Simulation summary

With transition-state theory on r2SCAN+rVV10 (no better than guessing on published processes), we obtain for the initial uptake of (2,4-dimethylpentadienyl)(ethylcyclopentadienyl)ruthenium with no inhibitor on bare cubic TaN(100), distorted versus amorphous SiO2 with 4.1 OH per nm² (precursor supplied at 10 Pa) (remark: this method missed its lab check on sticking probabilities; first steps on ideal surfaces, not a film's selectivity; one patch of a glass that a learned potential made; the slab has a lower form; this approach missed its lab check on selectivity; uptake on SiO2 is rough; uptake on TaN(100) may be too high) a log₁₀ of the uptake selectivity ratio, TaN(100) over SiO$_2$, at 250 °C of 7.1 and a log₁₀ of the uptake selectivity ratio, TaN(100) over SiO$_2$, at 350 °C of 5.8.